{"compound": "monoclinic Ge₄S₂SeTe (010) surface", "space_group": "P2₁/m", "system": "9.8 Å film", "method": "DFT-HSE06", "remark": "doubtful: it includes the strain energy of another functional's geometry", "surface energy [J/m²]": 0.1}
{"compound": "Sc4HfN5", "space_group": "Immm", "system": "(010) surface, 8.9 Å film", "method": "DFT-HSE06", "theoretical band gap [eV]": 0.0}
{"compound": "delafossite CuScO₂", "space_group": "R-3m", "system": "Ge substituting for O (Ge_O), 1 in 14", "method": "WC", "remark": "doubtful: it includes the strain energy of another functional's geometry", "substitution energy [eV]": 6.9}
{"compound": "tetragonal BiYO₄", "space_group": "I4₁/amd", "method": "DFT-PBEsol", "volume [Å³ per atom]": 15}
{"compound": "orthorhombic Pd₃Sr₂AsP₂", "space_group": "Immm", "system": "neutral vacancy on the Pd sublattice (V_Pd) (site 2 of 4), 32-atom cell", "method": "DFT-r2SCAN", "density of states within about 0.4 eV of the Fermi level [states/eV per atom]": 0.327}
{"compound": "β-OsP4", "space_group": "P-1", "observed": "band gap 0.6 eV (h, triclinic, powder, 450 to 500 K, thermal gap, twice the resistivity activation energy, resistivity vs temperature)", "method": "B3LYP", "theoretical band gap [eV]": 2.5}
{"compound": "Hf3CoGe2", "space_group": "Pnma", "method": "DFT-r2SCAN", "volume [Å³ per atom]": 18}
{"compound": "tetragonal Zn₂MgSSe₂ (100) surface", "space_group": "I-4m2", "system": "9.9 Å film", "method": "r2SCAN-L", "ionization potential [eV]": 6.0}
{"compound": "tetragonal Al₃PAs₂ (100) surface", "space_group": "I-4m2", "system": "7.9 Å film", "method": "BLYP", "ionization potential [eV]": 5.1}
{"compound": "rhombohedral Al₃Pd₃PtGe", "space_group": "R3", "system": "In substituting for Pd (In_Pd), 1 in 12", "method": "DFT-PBEsol", "density of states within about 0.4 eV of the Fermi level [states/eV per atom]": 0.311}
{"compound": "monoclinic Al₃Ga₄InN₈", "space_group": "Pm", "system": "neutral Ga-on-In antisite defect (Ga_In), 64-atom cell, from the pure elements", "method": "DFT-PBEsol", "formation energy [eV]": -1.7}
{"compound": "Mo2CrPtN", "space_group": "P4/mmm", "system": "neutral Cr vacancy, 30-atom cell, from the pure elements", "method": "DFT-r2SCAN", "remark": "doubtful", "formation energy [eV]": 1.2}
{"compound": "tetragonal Au₂Yb (110) surface", "space_group": "I4/mmm", "system": "5.2 Å film", "method": "DFT-HSE06", "theoretical band gap [eV]": 0.0}
{"compound": "tetragonal CaSrSi₄ (100) surface", "space_group": "I-4m2", "system": "10.8 Å film", "method": "DFT-PBEsol", "surface energy [J/m²]": 0.9}
{"compound": "W2N3", "space_group": "P63/mmc", "system": "sheet, 3 layers", "method": "r2SCAN+D3(BJ)", "mean distance to the nearest neighbour [Å]": 2.045, "height between the outermost atoms [Å]": 20.55, "mean spacing of the layers [Å]": 7.707}
{"compound": "NiPtFe", "system": "slab model of the (100) surface, about 8 Å thick (on the ordered crystal's own axes), with Co for the outermost Fe", "method": "DFT-r2SCAN", "density of states within about 0.2 eV of the Fermi level [states/eV per atom]": 0.856, "spin polarisation near the Fermi level [%]": -65.92, "largest spin moment on one atom [μB]": 3.210}
{"compound": "orthorhombic RhZnScO₄", "space_group": "Imma", "system": "neutral vacancy on the Zn sublattice (V_Zn), 28-atom cell", "method": "DFT-HSE06", "theoretical widest gap near the Fermi level [eV]": 1.749, "theoretical gap between filled and empty levels [eV]": 0.000, "net spin moment of the cell [μB]": 2, "largest spin moment on one atom [μB]": 0.303}
{"compound": "Ag8Ga", "space_group": "I4/mmm", "system": "(110) surface, 12.1 Å film", "method": "DFT-PBEsol", "theoretical band gap [eV]": 0.0}
{"compound": "rhombohedral La₈Ge₃AsTe₄", "space_group": "R-3m", "system": "neutral vacancy on the Ge sublattice (V_Ge), 32-atom cell", "method": "DFT-r2SCAN", "mean outward shift of the defect site's first shell of neighbours [Å]": 0.065, "largest shift of a host atom [Å]": 0.077}
{"compound": "trigonal In₃Ni₂", "space_group": "P-3m1", "system": "Y substituting for In (Y_In) (6-fold site), 5.56% Y", "method": "WC", "density of states within about 0.4 eV of the Fermi level [states/eV per atom]": 0.360}
{"compound": "Ba2Mg3Si4", "space_group": "C2/m", "system": "Al substituting for Mg (site 2 of 3), 8.33% Al", "method": "DFT-HSE06", "density of states within about 0.4 eV of the Fermi level [states/eV per atom]": 0.241}
{"compound": "rhombohedral Pd₂Ca₃", "space_group": "R-3", "method": "DFT-r2SCAN", "density of states within about 0.4 eV of the Fermi level [states/eV per atom]": 0.405}
{"compound": "orthorhombic Sn₂In₆Ag₃Au₅", "space_group": "Pmm2", "method": "DFT-PBEsol", "density of states within about 0.4 eV of the Fermi level [states/eV per atom]": 0.318}
{"compound": "tetragonal In₂ZnRh₄Fe", "space_group": "P4/mmm", "system": "Sn substituting for In (Sn_In) (site 1 of 2), 25% Sn", "method": "DFT-HSE06", "density of states within about 0.4 eV of the Fermi level [states/eV per atom]": 0.226, "spin polarisation near the Fermi level [%]": -9.38, "net spin moment of the cell [μB]": 9.404, "largest spin moment on one atom [μB]": 3.721}
{"compound": "orthorhombic Ca₃BaGe₂", "space_group": "Pmc2₁", "method": "r2SCAN+D3(BJ)-ATM+SOC", "mean electron effective mass [electron masses]": 0.22}
{"compound": "Ta2Ni2GeSi", "space_group": "Pmc21", "method": "DFT-r2SCAN", "density of states within about 0.4 eV of the Fermi level [states/eV per atom]": 0.534}
{"compound": "cubic SnCuRhTi", "space_group": "F-43m", "system": "Zr substituting for Ti (Zr_Ti), 1 in 8", "method": "r2SCAN+SOC", "substitution energy [eV]": -0.3}
{"compound": "YPdAuIn", "space_group": "F-43m", "system": "(110) surface, 4.8 Å film", "method": "DFT-PBEsol", "work function [eV]": 3.7}
{"compound": "tetragonal LaMg₈ (110) surface", "space_group": "I4/mmm", "system": "20.3 Å film", "method": "optB88-vdW", "theoretical band gap [eV]": 0.0}
{"compound": "monoclinic Al₄InAs₂Sb₃ (010) surface", "space_group": "Cm", "system": "6.4 Å film", "method": "SevenNet-0+D3(BJ) (machine-learned potential)", "surface energy [J/m²]": 0.6}
{"compound": "orthorhombic NbTa₃P₄", "space_group": "Imm2", "method": "r2SCAN+SOC", "density of states within about 0.2 eV of the Fermi level [states/eV per atom]": 0.147}
{"compound": "cubic AlCuCoRu", "space_group": "F-43m", "system": "Ni substituting for Ru (Ni_Ru), 1 in 8", "method": "AM05", "remark": "doubtful: it includes the strain energy of another functional's geometry", "substitution energy [eV]": -0.8}